vanadium oxide VO2 [I4/m], at 10 GPa by PBEsol -> largest spin moment on one atom 0.993 μB
calcium zinc antimonide CaZn2Sb2 [P-3m1] by LAK (remark: doubtful: it includes the strain energy of another functional's geometry) -> formation energy -0.48 eV per atom
hcp Pd [P63/mmc] by r²SCAN (remark: doubtful) -> mean Fermi velocity 2.363 10⁵ m/s
calcium chromium molybdenum oxide Ca2CrMoO8 [I-4m2] by PBE (remark: doubtful) -> formation energy -2.49 eV per atom
K2NiF4-type Sr2RuO4, -2% uniaxial strain along [100] by PBE -> density of states within about 0.2 eV of the Fermi level 0.476 states/eV per atom, spin polarisation near the Fermi level 3.55 %, largest spin moment on one atom 0.113 μB, energy relative to the unstrained cell 3.220 meV/atom, uniaxial stress, positive in tension -3.475 GPa
potassium sodium gallium phosphide K2NaGaP2 [Ibam], -3% uniaxial strain along [010] by revPBE -> electron effective mass 0.19 electron masses
Zr2O3Te [Pmm2] by PBE -> density 4.861 g/cm³, mean distance to the nearest neighbour 2.167 Å, lattice constant a 4.021 Å, lattice constant b 7.320 Å, lattice constant c 8.312 Å, mean distance from the Te site to its 4 nearest neighbours 2.929 Å
zinc indium selenide ZnIn2Se4 [Ama2] by r²SCAN (remark: doubtful: it includes the strain energy of another functional's geometry) -> energy relative to the I-4 order 12.19 meV/atom